First-principles data

When RuSb$_{32}$O$_{47}$ [P1] is calculated with r2SCANh, the density is 5.74 g/cm³. When Mg$_{3}$Nb$_{2}$O$_{8}$ [C2/m] is calculated with DFT (r2SCAN), the density is 4.19 g/cm³, the energy above competing phases is 47 meV/atom and the cohesive energy is 6.08 eV/atom. We ran DFT (r2SCAN) on PaIrSi [F-43m] and found that its density is 11.64 g/cm³, its energy above competing phases is 301 meV/atom and its cohesive energy is 6.76 eV/atom. When W$_{7}$PoO$_{24}$ [P$\bar{1}$] is calculated with r2SCAN+U, the density is 7.42 g/cm³ and the energy above competing phases is 53 meV/atom. When CuMgTeSe3O10 [P-1] is calculated with r2SCAN+U+rVV10, the density is 4.69 g/cm³ and the energy above competing phases is 35 meV/atom. We ran hybrid DFT (HSE06) on LiGeSi$_{7}$ [P$\bar{4}$3m] and found that its density is 2.72 g/cm³. We ran r2SCAN+U on NiGeO$_{3}$ [R$\bar{3}$] and found that its density is 6.18 g/cm³ and its energy above competing phases is 25 meV/atom. We ran r2SCAN+U on Mg$_{3}$Mo$_{7}$O$_{24}$ [P2$_{1}$] and found that its density is 3.21 g/cm³ and its energy above competing phases is 56 meV/atom. We ran DFT (r2SCAN) on Ti$_{12}$Si$_{17}$As$_{7}$ [Amm2] and found that its density is 4.83 g/cm³, its energy above competing phases is 34 meV/atom, its cohesive energy is 4.93 eV/atom and its states at Fermi level is 0.23 per eV per atom. We ran vdW-DF3-opt2 on Pb3Ta2S4 [R-3m] and found that its density is 9.05 g/cm³, its energy above competing phases is 12 meV/atom and its states at Fermi level is 0.33 per eV per atom. When Ga2O3 [C2/m] is calculated with hybrid DFT (HSE06), the density is 5.99 g/cm³ and the energy above competing phases is 43 meV/atom. Experiment gives Ga2O3 (α (corundum type), R-3c) a density of 6.4762 g/cm³ (297 K, X-ray density). We ran r2SCAN+rVV10 on Co$_{3}$SbAs$_{2}$ [Pnma] and found that its density is 8.74 g/cm³, its cohesive energy is 4.10 eV/atom and its states at Fermi level is 0.372 per eV per atom. When BeB2C2 [P-3m1] is calculated with DFT (r2SCAN), the density is 2.30 g/cm³ and the cohesive energy is 6.24 eV/atom. When NaPb2BiSe2S2 [R-3m] is calculated with r2SCAN+rVV10, the density is 6.77 g/cm³, the energy above competing phases is 20 meV/atom and the cohesive energy is 3.44 eV/atom. We ran r2SCAN+rVV10 on Y2Bi4O8Te [P42/mcm] and found that its density is 6.83 g/cm³, its energy above competing phases is 58 meV/atom and its cohesive energy is 4.99 eV/atom. We ran DFT (r2SCAN) on monoclinic NbHfO₄ [#14] and found that its density is 7.75 g/cm³, its energy above competing phases is 47 meV/atom and its cohesive energy is 7.28 eV/atom. When AcRh$_{2}$Ge$_{2}$ [I4/mmm] (NM calculation) is calculated with DFT (r2SCAN), the density is 9.71 g/cm³, the cohesive energy is 5.33 eV/atom and the states at Fermi level is 0.466 per eV per atom. We ran DFT (r2SCAN) on Ti$_{5}$V$_{4}$C$_{6}$ [P2$_{1}$/m] and found that its density is 5.06 g/cm³, its energy above competing phases is 69 meV/atom, its cohesive energy is 6.60 eV/atom and its states at Fermi level is 0.43 per eV per atom. When Cu$_{2}$S$_{3}$ [P3m1] is calculated with DFT (r2SCAN), the density is 4.34 g/cm³, the energy above competing phases is 45 meV/atom, the cohesive energy is 3.52 eV/atom and the states at Fermi level is 0.59 per eV per atom. When Ti$_{2}$SiB$_{2}$ [P$\bar{6}$m2] is calculated with DFT (r2SCAN), the density is 4.28 g/cm³, the cohesive energy is 6.17 eV/atom and the states at Fermi level is 0.228 per eV per atom. We ran DFT (r2SCAN) on Zr$_{9}$Ga$_{2}$C$_{6}$ [P$\bar{3}$1m] and found that its density is 6.27 g/cm³, its energy above competing phases is 73 meV/atom, its cohesive energy is 6.88 eV/atom and its states at Fermi level is 0.32 per eV per atom. When NaHf$_{6}$N$_{7}$ [P$\bar{3}$m1] is calculated with r2SCAN+rVV10, the density is 11.76 g/cm³, the cohesive energy is 7.11 eV/atom and the states at Fermi level is 0.173 per eV per atom. When K$_{2}$Mg$_{7}$Sn$_{2}$As$_{8}$ [P$\bar{4}$m2] is calculated with r2SCAN+rVV10, the density is 3.66 g/cm³ and the cohesive energy is 3.03 eV/atom. We ran r2SCAN+rVV10 on Rb$_{2}$TeO$_{3}$ [P2$_{1}$/c] and found that its density is 4.48 g/cm³, its energy above competing phases is -98 meV/atom and its cohesive energy is 3.76 eV/atom.